Computed values

Calculations on interstitial Cl in rhombohedral bismuth telluride in R-3m with HSE06 yield a d_min(Cl–Te), q = +1 of 2.58 Å and a d_min(Cl–Bi), q = -1 of 3.01 Å.